{"formula": "TaLi3Cs4As4", "sg": "I-42m, tetragonal", "xc": "r2SCAN+rVV10", "density [g/cm³]": 4.91, "energy above competing phases [meV/atom]": -67, "cohesive energy [eV/atom]": 3.15}
{"formula": "AlBiF6", "sg": "R-3, rhombohedral", "xc": "r²SCAN", "density [g/cm³]": 5.25, "energy above competing phases [meV/atom]": 52, "cohesive energy [eV/atom]": 4.58}
{"formula": "La3MnSi5", "sg": "Imma", "xc": "r²SCAN", "density [g/cm³]": 5.14, "energy above competing phases [meV/atom]": 29, "cohesive energy [eV/atom]": 4.96, "states at Fermi level [per eV per atom]": 0.47}
{"formula": "SrMg5Sn3N8", "sg": "P1", "xc": "r²SCAN", "density [g/cm³]": 4.32, "energy above competing phases [meV/atom]": 111, "cohesive energy [eV/atom]": 3.97}
{"formula": "AlLiC", "sg": "P4_2/mmc, tetragonal", "case": "spin polarisation off", "xc": "r²SCAN", "density [g/cm³]": 2.61, "cohesive energy [eV/atom]": 4.28}
{"formula": "Hg2Ta3Sc2C4", "sg": "R-3m, rhombohedral", "xc": "r²SCAN", "density [g/cm³]": 11.49, "cohesive energy [eV/atom]": 6.41, "states at Fermi level [per eV per atom]": 0.55}
{"formula": "CoFeSc", "sg": "Imma, orthorhombic", "xc": "r²SCAN", "density [g/cm³]": 6.21, "energy above competing phases [meV/atom]": -4, "cohesive energy [eV/atom]": 4.75, "states at Fermi level [per eV per atom]": 0.50}
{"formula": "B11 AgTi", "sg": "P4/nmm, tetragonal", "xc": "r²SCAN", "density [g/cm³]": 7.55, "energy above competing phases [meV/atom]": -11, "cohesive energy [eV/atom]": 3.83, "states at Fermi level [per eV per atom]": 0.33}